DFT results

monoclinic ZrO2 (space group P21/c), Tc on Zr's site, charge -1, spin 1, about C1 symmetry, nucleus: Tc with 6 O at 2.00 to 2.22 Å, part of the defect and with the most spin; r²SCAN on HSE06 geometries (remark: transition-metal guests' couplings missed their lab check; the orbital term is left out, and may be large); A_iso(⁹⁹Tc): -357 MHz; technetium-99 anisotropic hyperfine coupling b (A∥ = a + 2b): 68.2 MHz
cubic MgO (magnesium oxide) (space group #225), technetium atom occupying a magnesium lattice site, charge 0, spin 1/2, about D4h symmetry, nucleus: Tc with 6 O at 2.15 to 2.21 Å, part of the defect and with the most spin; DD-PBE0 on HSE06 geometries (remark: transition-metal guests' couplings missed their lab check; the orbital term is left out, and may be large); A_iso(⁹⁹Tc): -408 MHz; technetium-99 anisotropic hyperfine coupling b (A∥ = a + 2b): -133 MHz